First-principles data

Crystal & Space group & Method & Remark & Result \\
\hline
Fe2GaGe2 & C2/m & r²SCAN & - & net magnetic moment 0.00 μB per atom \\
CuCr2O7 & P1, no. 1 & r2SCAN+U & - & volume 13.4 Å³ per atom \\
Ca2MnSbO6 & P21/c, no. 14 & r²SCAN & - & density 5.04 g/cm³ \\
Cs3Er2Sb3 & Cmcm, no. 63 & r²SCAN & 4f moments left out & net magnetic moment 0.00 μB per atom \\
Yb3Mg3Al2Sn & P-62m, no. 189 & r²SCAN & - & density 5.68 g/cm³; energy above competing phases 64 meV/atom; cohesive energy 2.76 eV/atom; states at Fermi level 0.93 per eV per atom \\
Eu3Al2F12 & P-3 & GGA-PBE & - & largest atomic moment 6.80 μB; magnetisation 0.95 T; lead of parallel spins over the best other order 0.0 meV per magnetic atom \\
Li2AlBS4 & I-4, no. 82 & r²SCAN & - & formation energy -1.18 eV per atom \\
Cs2TcI6 & P-3m1, no. 164 & r2SCAN+rVV10 & - & net magnetic moment 0.00 μB per atom \\